At the HSE06 hybrid DFT level, interstitial Mg in alpha-As2Te3 (space group C2/m) shows a nearest-neighbour Mg–Te distance, charge state +2 of 2.89 angstrom. According to a mean-field microkinetic model on r²SCAN+rVV10//rev-vdW-DF2 (worse than guessing on published processes), thermal atomic layer deposition of molybdenum on the Mo(110) surface using CpMo(CO)2NO followed by O2 and then CH3OH (doses: 10 Pa for 2 s then 100 Pa for 10 s then 100 Pa for 10 s, with 5 s purges) (remark: this model missed its lab check; the model has no sink for the precursor's carbon, so any that stays limits growth; saturation is unsure, as dense layers rebuild the surface; no growth of Mo, with solid MoO2 favoured; that may be false, as this functional puts deposition too far uphill) has a net Mo loading per cycle at T = 100 °C of 0.00 atoms/nm² and a net Mo loading per cycle at T = 200 °C of 0.00 atoms/nm². At the RPBE on rescaled PBEsol geometries level, cubic Al(557) (space group Fm-3m, no. 225) (vicinal to (111), no surface reconstruction) (remark: not checked against measurements) shows a surface energy of 0.82 J m-2. Experiment gives Al (Fm-3m) a mean surface energy of 1.14 J/m² (at 23-32% of melting temperature, possibly oxidized surface, void annealing). At the r²SCAN+rVV10//rev-vdW-DF2 level, AlH2(acac) on Ni(111) (acac: acetylacetonate) (remark: the same calculation in rev-vdW-DF2 missed its lab check on binding energies; a bond is so stretched that an adsorbate may be little more than its pieces; a pose with a barely broken bond is lower; some starts fell apart, so it may be short-lived) shows a harmonic free energy of adsorption at 10 Pa and 200 °C of -1.09 eV, a harmonic free energy of adsorption at 10 Pa and 300 °C of -0.79 eV and a harmonic free energy of adsorption at 10 Pa and 400 °C of -0.49 eV.